{"compound": "Ir3Ni", "space_group": "R-3m", "method": "r2SCAN", "log moment slope with log volume": 3.91, "hydrostatic bulk modulus [GPa]": 325}
{"compound": "Ba2Ge3Zn", "space_group": "P63/mmc", "method": "r2SCAN", "electrons per atom (filled shells, Ge 4p)": 3.5, "band centre from the Fermi level (filled shells, Ge 4p) [eV]": -2.47}